In the lab, unstrained ZnO (wurtzite, P63mc) shows a hole mass of 0.59 m_e. ZnO (zinc oxide) (P3m1) (+1.2% equibiaxial strain in (0001)) was studied in GGA-PBEsol, where its hole eff. mass (directional harmonic avg.) equals 0.397 m_0, its median energy of optical transitions equals 5.815 eV, its elastic strain energy equals 2.273 meV atom⁻¹ and its average in-plane stress (tensile positive) equals 2.714 GPa.